First-principles data

crystal; system; theory; remark; work function Φ of the adsorbate/substrate system [eV]
(2×2) phase of fcc-site O on Ir(111) at 1/4 ML coverage; reacted SF4 (split into F2OS (with O from the slab, on Ir) and 2 × F (on Ir)), adsorbate coverage of 0.98 per nm²; r2SCAN on r2SCAN+rVV10 geometries; other products may be lower; 6.33
Ru(0001), with a quarter layer of O in hcp hollows (2×2); reacted MoOCl4 (split into Cl3MoO (on O and Ru) and Cl (on Ru)), coverage 0.99 per nm²; r2SCAN on r2SCAN+rVV10 geometries; other products may be lower; 5.87
bare C54-TiSi2(001); intact adsorbed acetic acid, coverage 0.64 per nm²; r2SCAN on r2SCAN+rVV10 geometries; "the thin slab distorts; the surface is metastable, as it has a lower form"; 3.47
bare W(110) slab; reacted Ta(NMe2)5 (split into C8H24N4Ta (on W) and C2H6N (on W)), adsorbate coverage of 0.88 per nm²; r2SCAN on r2SCAN+rVV10 geometries; other products may be lower; 3.17
bare cubic TaN(100), distorted; reacted SiH2I2 (split into H2ISi (on Ta) and I (on Ta)), coverage 0.65 per nm²; r2SCAN on r2SCAN+rVV10 geometries; "the thin slab distorts; the surface is metastable, as it has a lower form; other products may be lower"; 4.01
bare Co(0001); intact adsorbed iPrOH, coverage 1.19 per nm²; r2SCAN on r2SCAN+rVV10 geometries; -; 3.89
clean RuAl(110); intact adsorbed SiMe2(NMe2)2, adsorbate coverage of 1.00 per nm²; r2SCAN on r2SCAN+rVV10 geometries; -; 3.13
pristine CoSi2(111) terminated by a complete Si–Co–Si triple layer; reacted HI (split into I (on Co and Si) and H (on Co)), adsorbate coverage of 0.91 per nm²; r2SCAN on r2SCAN+rVV10 geometries; other products may be lower; 5.06
bare Cu(111); intact adsorbed BuSH, coverage 1.14 per nm²; r2SCAN on r2SCAN+rVV10 geometries; -; 3.76
bare TiN(100); intact adsorbed 1,2,4-triazole, coverage 0.86 per nm²; r2SCAN on r2SCAN+rVV10 geometries; -; 2.71
clean NiAl(110); intact adsorbed HNEtMe, adsorbate coverage of 1.08 per nm²; r2SCAN on r2SCAN+rVV10 geometries; -; 3.54
bare Mo(110) slab; intact adsorbed aniline, adsorbate coverage of 0.89 per nm²; r2SCAN on r2SCAN+rVV10 geometries; -; 3.48
bare Rh(111); adsorbed product of the step Ru(dmbd)(CO)3 → Ru(dmbd)(CO)2* + CO* (dmbd = 2,3-dimethylbutadiene), coverage 1.01 per nm²; r2SCAN on r2SCAN+rVV10 geometries; the product may have lower forms; 4.68
NiSi(010) (clean surface, Pnma indexing, b = shortest axis); intact adsorbed SiH3(NiPr2), adsorbate coverage of 0.89 per nm²; r2SCAN on r2SCAN+rVV10 geometries; "the thin slab distorts; the surface is metastable, as it has a lower form"; 3.44